Computed values

According to PBE, Dy8CoGa3 (space group P63mc) has a lattice constant a of 10.02 Å and a lattice constant c of 6.931 Å. In the lab, it shows a = 10.014, c = 6.871 Å (Pr8CoGa3 type).